{"compound": "SiMe3(NEt2) adsorbed on bare Mo(110)", "system": "molecular adsorption, coverage 0.89 nm⁻²", "method": "rev-vdW-DF2", "shortest bond from adsorbate H to surface Mo [Å]": 2.15}